{"formula": "amorphous In-Ga oxide (In:Ga = 1:2)", "case": "O atom (bonded to 1 In and 2 Ga; 3.92 Å from the defect) at an O vacancy holding two H (charge 0; as two H on metals; the missing O was bonded to 2 In and 1 Ga; nearest metals Ga at 1.9 Å, Ga at 2.7 Å, In at 2.9 Å, Ga at 3.2 Å and In at 3.3 Å)", "xc": "HSE06 on r2SCAN geometries", "remark": "such values missed their lab check; a learned potential made the glass; the sign means little, as η is near 1", "¹⁷O NMR quadrupolar coupling parameter C_Q [MHz]": 2.86}
{"formula": "amorphous Ga-Zn oxide (Ga:Zn = 2:1)", "case": "O atom (bonded to 2 Ga and 1 Zn at 1.85 to 1.98 Å), defect-free, quenched sample 6", "xc": "LAK on r2SCAN geometries", "remark": "such values missed their lab check; a learned potential made the glass; the sign means little, as η is near 1", "¹⁷O NMR quadrupolar coupling parameter C_Q [MHz]": -4.94}
{"formula": "InGaZnO4 (amorphous, quench rate = 3 K/ps)", "case": "O atom (bonded to 1 In, 1 Ga and 1 Zn; 2.97 Å from the defect) at an O vacancy holding one H (charge +1; as H on metal; the missing O was bonded to 2 In and 2 Zn; nearest metals Zn at 1.9 Å, In at 2.0 Å, Zn at 2.3 Å, In at 2.4 Å and Ga at 3.4 Å)", "xc": "LAK on r2SCAN geometries", "remark": "such values missed their lab check; a learned potential made the glass", "¹⁷O NMR quadrupolar coupling parameter C_Q [MHz]": 4.04}
{"formula": "a-Ga2O3", "case": "O atom (bonded to 3 Ga; 3.60 Å from the defect) at interstitial H (charge -1; as a hydroxyl; nearest metals Ga at 2.5 Å, Ga at 2.5 Å, Ga at 2.7 Å, Ga at 3.2 Å and Ga at 3.2 Å)", "xc": "LAK on r2SCAN geometries", "remark": "such values missed their lab check; a learned potential made the glass; metals trap two of the electrons", "¹⁷O NMR quadrupolar coupling parameter C_Q [MHz]": 5.82}
{"formula": "amorphous In-Ga-Zn oxide (In:Ga:Zn = 1:2:1)", "case": "O atom (bonded to 4 In; 2.87 Å from the defect) at an O vacancy (charge 0; the missing O was bonded to 2 In, 1 Ga and 1 Zn; nearest metals Zn at 1.7 Å, In at 2.1 Å, In at 2.1 Å, Ga at 2.5 Å and In at 3.3 Å)", "xc": "HSE06 on r2SCAN geometries", "remark": "such values missed their lab check; a learned potential made the glass", "¹⁷O NMR quadrupolar coupling parameter C_Q [MHz]": -2.48}
{"formula": "amorphous 4:1:1 indium-gallium-zinc oxide", "case": "O atom (bonded to 3 In and 1 Zn; 3.18 Å from the defect) at an O vacancy holding one H (charge +1; as H on metal; the missing O was bonded to 2 In and 1 Ga; nearest metals Ga at 1.7 Å, In at 2.4 Å, In at 2.6 Å, In at 3.3 Å and In at 3.6 Å)", "xc": "r2SCAN", "remark": "such values missed their lab check; a learned potential made the glass; the sign means little, as η is near 1", "¹⁷O NMR quadrupolar coupling parameter C_Q [MHz]": -2.84, "asymmetry ηQ of the quadrupole coupling tensor": 0.98}
{"formula": "amorphous gallium-zinc oxide (1:5 Ga:Zn)", "case": "O atom (bonded to 1 Ga and 2 Zn at 1.79 to 1.95 Å), no defects, quench #7", "xc": "r2SCAN with semicore states", "remark": "such values missed their lab check; a learned potential made the glass; the sign means little, as η is near 1", "¹⁷O NMR quadrupolar coupling parameter C_Q [MHz]": -3.76}
{"formula": "amorphous 3:1:2 indium-gallium-zinc oxide", "case": "O atom (bonded to 1 In and 2 Ga; 2.90 Å from the defect) at an O vacancy (charge 0; the missing O was bonded to 2 In, 1 Ga and 1 Zn; nearest metals In at 1.7 Å, Ga at 1.8 Å, In at 2.7 Å, Zn at 2.7 Å and Ga at 3.6 Å)", "xc": "HSE06 on r2SCAN geometries", "remark": "such values missed their lab check; a learned potential made the glass", "¹⁷O NMR quadrupolar coupling parameter C_Q [MHz]": 5.54}
{"formula": "amorphous 2:3:1 indium-gallium-zinc oxide", "case": "O atom (bonded to 3 Ga at 1.88 to 1.96 Å), no defects, quench #6", "xc": "LAK on r2SCAN geometries", "remark": "such values missed their lab check; a learned potential made the glass", "¹⁷O NMR quadrupolar coupling parameter C_Q [MHz]": 5.65}
{"formula": "amorphous indium-gallium oxide (1:5 In:Ga)", "case": "O atom (bonded to 3 Ga; 1.59 Å from the defect) at interstitial H (charge +1; as a hydroxyl; nearest metals Ga at 2.3 Å, Ga at 2.5 Å, Ga at 2.6 Å, Ga at 3.0 Å and Ga at 3.2 Å)", "xc": "HSE06 on r2SCAN geometries", "remark": "such values missed their lab check; a learned potential made the glass", "¹⁷O NMR quadrupolar coupling parameter C_Q [MHz]": 2.92}
{"formula": "amorphous 1:4:1 indium-gallium-zinc oxide", "case": "O atom (bonded to 2 Ga and 1 Zn at 1.81 to 2.03 Å), no defects, quench #3", "xc": "LAK on r2SCAN geometries", "remark": "such values missed their lab check; a learned potential made the glass", "¹⁷O NMR quadrupolar coupling parameter C_Q [MHz]": 5.07}
{"formula": "amorphous gallium-zinc oxide (5:1 Ga:Zn)", "case": "O atom (bonded to 2 Ga and 1 Zn; 3.84 Å from the defect) at interstitial H (charge +1; as a hydroxyl; nearest metals Ga at 2.4 Å, Ga at 2.4 Å, Ga at 2.8 Å, Zn at 2.9 Å and Ga at 3.0 Å)", "xc": "r2SCAN", "remark": "such values missed their lab check; a learned potential made the glass", "¹⁷O NMR quadrupolar coupling parameter C_Q [MHz]": 5.31, "asymmetry ηQ of the quadrupole coupling tensor": 0.21}
{"formula": "amorphous gallium-zinc oxide (1:1 Ga:Zn)", "case": "O atom (bonded to 1 Ga and 2 Zn; 3.00 Å from the defect) at an O vacancy holding two H (charge 0; as two H on metals; the missing O was bonded to 2 Ga and 1 Zn; nearest metals Ga at 1.8 Å, Zn at 2.0 Å, Zn at 3.0 Å, Zn at 3.1 Å and Ga at 3.2 Å)", "xc": "LAK on r2SCAN geometries", "remark": "such values missed their lab check; a learned potential made the glass; includes a lasting rearrangement of the glass", "¹⁷O NMR quadrupolar coupling parameter C_Q [MHz]": 5.17}
{"formula": "amorphous indium-gallium oxide (2:1 In:Ga)", "case": "O atom (bonded to 3 In and 1 Ga at 1.90 to 2.42 Å), no defects, quench #5", "xc": "LAK on r2SCAN geometries", "remark": "such values missed their lab check; a learned potential made the glass", "¹⁷O NMR quadrupolar coupling parameter C_Q [MHz]": -3.27}
{"formula": "amorphous 2:1:3 indium-gallium-zinc oxide", "case": "O atom (bonded to 2 In and 2 Zn; 3.63 Å from the defect) at an O vacancy (charge 0; the missing O was bonded to 3 In and 1 Zn; nearest metals In at 1.7 Å, Zn at 1.9 Å, In at 2.5 Å, In at 2.6 Å and In at 3.2 Å)", "xc": "r2SCAN", "remark": "such values missed their lab check; a learned potential made the glass; includes a lasting rearrangement of the glass", "¹⁷O NMR quadrupolar coupling parameter C_Q [MHz]": -2.87, "asymmetry ηQ of the quadrupole coupling tensor": 0.30}
{"formula": "amorphous gallium-zinc oxide (1:2 Ga:Zn)", "case": "O atom (bonded to 3 Zn; 2.31 Å from the defect) at interstitial H (charge -1; as a hydroxyl; nearest metals Zn at 2.3 Å, Zn at 2.4 Å, Zn at 2.6 Å, Zn at 2.7 Å and Ga at 3.0 Å)", "xc": "LAK on r2SCAN geometries", "remark": "such values missed their lab check; a learned potential made the glass; metals trap two of the electrons, and in HSE06 such forms are almost never as stable as charge +1; includes a lasting rearrangement of the glass", "¹⁷O NMR quadrupolar coupling parameter C_Q [MHz]": 4.31}